W4Ag (space group I4/m), Mg_Ag defect, 1/5 substitution
functional: DFT-HSE06
density of electronic states g(E) within roughly 0.4 eV on either side of the Fermi level: 0.596 states/eV per atom

Ti3TaN (space group Pm-3m), S substituting for N, 1 in 8
functional: r²SCAN+SOC
density of electronic states g(E) within roughly 0.4 eV on either side of the Fermi level: 0.598 states/eV per atom

InGa5N5As (space group Cm), neutral V_N defect (site 4 of 5), 36-atom host supercell
functional: DFT-PBEsol
density of electronic states g(E) within roughly 0.4 eV on either side of the Fermi level: 0.116 states/eV per atom

Ca2NbNi3As4 (space group C222), P_As defect (site 3 of 3), 1/12 substitution
functional: DFT-HSE06
density of electronic states g(E) within roughly 0.4 eV on either side of the Fermi level: 0.347 states/eV per atom